First-principles data

* rhombohedral PbSb2S2Te2 (R-3m): rVV10 elastic tensor component C44 23.03 GPa, ν (Hill average) 0.261
* VBr2 (P-3m1): DFT (LDA) (remark: not the ground state) elastic tensor component C44 9.02 GPa, largest local magnetic moment (spin contribution) 3.122 Bohr magnetons, ν (Hill average) 0.274
* tetragonal NaAlH4 (I-4m2): MACE-MPA-0 (machine-learned potential) elastic tensor component C44 3.62 GPa, ν (Hill average) 0.362, polycrystalline longitudinal elastic wave velocity vl 5.459 km/s, polycrystalline shear wave velocity 2.540 km/s, Debye temperature ΘD from the average sound velocity 374.3 K
* rhombohedral InSc3O6 (R3): MACE-MPA-0 (machine-learned potential) elastic tensor component C44 76.43 GPa
* trigonal MgCd2SSe2 (P-3m1): PET-OMat-S (machine-learned potential) elastic tensor component C44 32.91 GPa, ν (Hill average) 0.282, polycrystalline longitudinal elastic wave velocity vl 4.462 km/s, polycrystalline shear wave velocity 2.460 km/s, Debye temperature ΘD from the average sound velocity 292.0 K
* rhombohedral Mn3Co2O5 (R-3m): CHGNet 0.3.0 (machine-learned potential) elastic tensor component C44 29.50 GPa, ν (Hill average) 0.378, polycrystalline longitudinal elastic wave velocity vl 5.339 km/s, polycrystalline shear wave velocity 2.362 km/s, Debye temperature ΘD from the average sound velocity 360.0 K
* La2O3 (P-4m2): PET-OMat-S (machine-learned potential) elastic tensor component C44 37.13 GPa, ν (Hill average) 0.286, polycrystalline longitudinal elastic wave velocity vl 5.146 km/s, polycrystalline shear wave velocity 2.815 km/s, Debye temperature ΘD from the average sound velocity 351.0 K [experiment: La2O3 (P-3m1): Debye temperature 433 K]
* TaNbN2 (P-6m2): PET-OMat-S (machine-learned potential) elastic tensor component C44 192.1 GPa